First-principles data

Within LAK on r2SCAN geometries, a Ga atom (bonded to 5 O; 2.40 Å from the defect) at interstitial H (charge -1; as a hydroxyl; nearest metals Ga at 2.4 Å, Ga at 2.6 Å, Ga at 2.8 Å, Ga at 2.8 Å and Ga at 2.9 Å) in amorphous-phase Ga2O3 (remark: such values missed their lab check; a learned potential made the glass; metals trap two of the electrons) is found to have a ⁷¹Ga quadrupole coupling constant (C_Q) of 15.2 MHz.

Within LAK on r2SCAN geometries, a Ga atom (bonded to 4 O; to 5 O without the defect; 2.52 Å from the defect) at an O vacancy holding one H (charge +1; as H on metal; the missing O was bonded to 4 Ga; nearest metals Ga at 1.9 Å, Ga at 2.2 Å, Ga at 2.3 Å, Ga at 2.5 Å and Ga at 3.3 Å) in amorphous In-Ga oxide (In:Ga = 1:5) (remark: such values missed their lab check; a learned potential made the glass) is found to have a ⁷¹Ga quadrupole coupling constant (C_Q) of -19.5 MHz.

Within HSE06 on r2SCAN geometries, a Ga atom (bonded to 4 O and 1 H; to 4 O without the defect; 1.79 Å from the defect) at an O vacancy with one H 2.5 Å away (charge -1; as H on metal; the missing O was bonded to 1 Ga and 3 Zn; the metals nearest to the vacant site are Ga at 1.6 Å, Zn at 1.6 Å, Zn at 1.7 Å, Zn at 2.5 Å and Ga at 3.2 Å) in a-GaZnO (Ga:Zn = 1:5) (remark: such values missed their lab check; a learned potential made the glass; metals trap two of the electrons, and in HSE06 such forms are almost never as stable as charge +1) is found to have a ⁷¹Ga quadrupole coupling constant (C_Q) of 22.8 MHz.

Within r2SCAN meta-GGA, a Ga atom (bonded to 4 O; 2.87 Å from the defect) at an O vacancy (charge +2; the missing O was bonded to 3 Ga; nearest metals Ga at 1.9 Å, Ga at 2.8 Å, Ga at 2.9 Å, Ga at 3.1 Å and Ga at 3.6 Å) in a-GaZnO (Ga:Zn = 5:1) (remark: such values missed their lab check; a learned potential made the glass; includes a lasting rearrangement of the glass) is found to have a ⁷¹Ga quadrupole coupling constant (C_Q) of -28.8 MHz and a η (EFG) of 0.56.